Within r2SCAN on HSE06 geometries, Cr on Si's site in diamond cubic Si in Fd-3m (charge 0, spin 1, about Td symmetry, nucleus: Si with 4 Si at 2.35 to 2.36 Å, 5.95 Å from the atom with the most spin, mean of 12 alike) (remark: may be spin-contaminated) is found to have a net spin on the atom (in its Voronoi cell) of -0.013 electrons.
Within HSE06, a B-on-C substitution (B_C) in 4H-SiC in P63mc, hexagonal (4H polytype, charge +1, spin 1, on the quasi-cubic site of C, about Cs symmetry, nucleus: Si with 3 C at 1.86 to 1.89 Å and 1 B at 2.01 Å, 2.01 Å from the atom with the most spin, mean of 2 alike) (remark: the ground state is unsure) is found to have a net spin on the atom (in its Voronoi cell) of 0.088 electrons, a net p spin on the atom (in its PAW sphere) of 0.047 electrons and a net d spin on the atom (in its PAW sphere) of 0.019 electrons.
Within HSE06, a Hf self-interstitial (Hf_i) in monoclinic HfO2 in P21/c, monoclinic (charge -1, spin 1/2, about C1 symmetry, nucleus: Hf with 7 O at 2.08 to 2.32 Å and 1 Hf at 2.61 Å, 2.61 Å from the atom with the most spin) is found to have a net spin on the atom (in its Voronoi cell) of 0.133 electrons, a net s spin on the atom (in its PAW sphere) of 0.001 electrons, a net p spin on the atom (in its PAW sphere) of 0.002 electrons and a net d spin on the atom (in its PAW sphere) of 0.128 electrons.